DFT results

Within r²SCAN, Nb on Al's site in MgAl2O4 spinel in Fd-3m is found to have a net atomic charge of Nb from Bader analysis, defect charge state +2 of 2.91 e, a net atomic charge of Nb from Bader analysis, defect charge state +1 of 2.48 e, a net atomic charge of Nb from Bader analysis, defect charge state 0 of 1.98 e and a net atomic charge of Nb from Bader analysis, defect charge state -1 of 1.44 e.